Simulation summary

Task: estimate the r²SCAN+rVV10 result for silver incorporated on the titanium sublattice (Ag$_\text{Ti}$) in tetragonal PbTiO$_{3}$ (on 1 of 8 sublattice sites) (remark: doubtful: the moment doesn't fit the electron count, so bands are partly filled on this k-mesh).
Answer: total spin magnetic moment of the cell 0.852 μB and highest spin magnetic moment among all atomic sites 0.348 μB

Q: What does TASK give for Ge substituting for P (next to 4 Ga) in InGa7P8 (space group I-4m2) (1 in 16) (remark: doubtful)?
A: The total spin magnetic moment of the cell is 0.223 μB and the highest spin magnetic moment among all atomic sites is 0.066 μB.

Task: estimate the DFT (r2SCAN) result for magnesium incorporated on the molybdenum sublattice (Mg$_\text{Mo}$) in VMoO$_{5}$ (space group P4/n, no. 85) (on 1 of 4 sublattice sites).
Answer: total spin magnetic moment of the cell 0.000 μB and highest spin magnetic moment among all atomic sites 0.000 μB

Q: What does r²SCAN+rVV10 give for Sb substituting for Pb (site 1 of 3) in SrPb3Ti4O12 (space group Amm2) (1 in 6) (remark: doubtful: the moment doesn't fit the electron count, so bands are partly filled on this k-mesh)?
A: The total spin magnetic moment of the cell is 0.778 μB and the highest spin magnetic moment among all atomic sites is 0.148 μB.

Task: estimate the mBJ result for a neutral Li-on-Si antisite in NaLiSiH6 (space group P312) (72-atom cell) (remark: doubtful).
Answer: total spin magnetic moment of the cell 0.456 μB and highest spin magnetic moment among all atomic sites 0.010 μB

Q: What does r²SCAN+D3(BJ) give for a neutral I vacancy (next to 2 Mg and 1 V) in a sheet of MgVI4 (36-atom cell)?
A: The total spin magnetic moment of the cell is 19 μB and the highest spin magnetic moment among all atomic sites is 3.124 μB.

Q: What does DFT (r2SCAN) give for oxygen incorporated on the fluorine sublattice (O$_\text{F}$) in Li$_{2}$TiF$_{6}$ (space group P$\bar{3}$1m, no. 162) (doped with 16.7% oxygen)?
A: The total spin magnetic moment of the cell is 1 μB and the highest spin magnetic moment among all atomic sites is 0.789 μB.

Q: What does DFT (PBEsol) give for Nb substituting for W in wolframite-type MgWO4 (space group P2/c) (1 in 4)?
A: The total spin magnetic moment of the cell is 0.999 μB and the highest spin magnetic moment among all atomic sites is 0.126 μB.

Q: What does DFT (PBEsol) give for Ni substituting for Si in chalcopyrite MgSiP2 (space group I-42d) (1 in 16)?
A: The total spin magnetic moment of the cell is 2 μB and the highest spin magnetic moment among all atomic sites is 0.614 μB.

Task: estimate the DFT (PBEsol) result for a neutral oxygen vacancy (V$_\text{O}$) in anatase TiO$_{2}$ (30 atoms per supercell) (remark: doubtful: the cell isn't fully relaxed).
Answer: total spin magnetic moment of the cell 0.575 μB and highest spin magnetic moment among all atomic sites 0.056 μB

Task: estimate the PBEsol+SOC result for a neutral Cl vacancy (next to 1 Cd and 2 Mg) in a sheet of MgCd2Cl6 (27-atom cell).
Answer: total spin magnetic moment of the cell 1 μB, highest spin magnetic moment among all atomic sites 0.275 μB and maximum on-site orbital magnetic moment (absolute value) 0.002 μB

Q: What does HLE17 give for rhenium incorporated on the silicon sublattice (Re$_\text{Si}$) in beta-cristobalite SiO$_{2}$ (space group I$\bar{4}$2d, no. 122) (on 1 of 16 sublattice sites) (remark: doubtful: the run may have ended in a false, metastable or unconverged electronic or spin state)?
A: The total spin magnetic moment of the cell is 1.026 μB.

Q: What does HSEsol give for lead incorporated on the vanadium sublattice (Pb$_\text{V}$) in paramontroseite VO$_{2}$ (space group Pnma, no. 62) (doped with 12.5% lead)?
A: The total spin magnetic moment of the cell is 5 μB and the highest spin magnetic moment among all atomic sites is 0.907 μB.

Q: What does DFT-LDA give for lead incorporated on the indium sublattice (Pb$_\text{In}$) (site 3 of 5) in ordered InP$_{0.4}$Sb$_{0.6}$ (space group Cm, no. 8) (on 1 of 15 sublattice sites) (remark: doubtful)?
A: The total spin magnetic moment of the cell is 0.078 μB and the highest spin magnetic moment among all atomic sites is 0.008 μB.

Q: What does SOGGA give for a neutral K vacancy (site 2 of 2) in K4Cu2AsSb (space group Amm2) (32-atom cell) (remark: doubtful)?
A: The total spin magnetic moment of the cell is 0.271 μB and the highest spin magnetic moment among all atomic sites is 0.015 μB.

Q: What does DFT (PBEsol) give for silicon incorporated on the arsenic sublattice (Si$_\text{As}$) (site 3 of 4) in In$_{2}$AlPAs$_{2}$ (space group P3m1, no. 156) (on 1 of 16 sublattice sites) (remark: doubtful: the moment doesn't fit the electron count, so bands are partly filled on this k-mesh)?
A: The total spin magnetic moment of the cell is 0.556 μB and the highest spin magnetic moment among all atomic sites is 0.091 μB.

Task: estimate the SCAN+rVV10 result for a neutral cesium vacancy (V$_\text{Cs}$) in Cs$_{2}$MoF$_{6}$ (space group P$\bar{3}$m1, no. 164) (27 atoms per supercell).
Answer: total spin magnetic moment of the cell 4.998 μB and highest spin magnetic moment among all atomic sites 1.419 μB

Q: What does DFT (PBEsol) give for manganese incorporated on the niobium sublattice (Mn$_\text{Nb}$) (site 1 of 2) in Nb$_{3}$Ni$_{5}$Sb$_{5}$ (space group P1, no. 1) (on 1 of 6 sublattice sites)?
A: The total spin magnetic moment of the cell is 2.076 μB and the highest spin magnetic moment among all atomic sites is 3.039 μB.

Q: What does r²SCAN-L give for indium incorporated on the germanium sublattice (In$_\text{Ge}$) in YZnGeN$_{3}$ (space group Cc, no. 9) (on 1 of 6 sublattice sites)?
A: The total spin magnetic moment of the cell is 1 μB and the highest spin magnetic moment among all atomic sites is 0.273 μB.

Task: estimate the DFT (r2SCAN) result for phosphorus incorporated on the tellurium sublattice (P$_\text{Te}$) in CdZn$_{2}$S$_{2}$Te (space group Imm2, no. 44) (on 1 of 5 sublattice sites).
Answer: total spin magnetic moment of the cell 1 μB and highest spin magnetic moment among all atomic sites 0.291 μB

Q: What does DFT-LDA give for a neutral phosphorus vacancy (V$_\text{P}$) (site 1 of 4) in Ga$_{3}$Al$_{3}$P$_{4}$As$_{2}$ (space group P3m1, no. 156) (48 atoms per supercell) (remark: doubtful)?
A: The total spin magnetic moment of the cell is 0.201 μB and the highest spin magnetic moment among all atomic sites is 0.018 μB.

Q: What does WC give for vanadium incorporated on the molybdenum sublattice in YMoN$_{3}$ (space group C2/c, no. 15) (on 1 of 8 sublattice sites)?
A: The total spin magnetic moment of the cell is 0.995 μB and the highest spin magnetic moment among all atomic sites is 0.544 μB.

Task: estimate the DFT (r2SCAN) result for vanadium incorporated on the manganese sublattice in MnPtSe$_{4}$ (space group C2/m, no. 12) (on 1 of 6 sublattice sites) (remark: not the ground state; doubtful: the moment doesn't fit the electron count, so bands are partly filled on this k-mesh).
Answer: total spin magnetic moment of the cell 16.74 μB and highest spin magnetic moment among all atomic sites 3.437 μB

Task: estimate the DFT (PBEsol) result for neutral hydrogen in an interstitial position (H$_\text{i}$) in RbYIn$_{2}$Cl$_{6}$ (space group R3, no. 146) (30 atoms per supercell).
Answer: total spin magnetic moment of the cell 1 μB and highest spin magnetic moment among all atomic sites 0.154 μB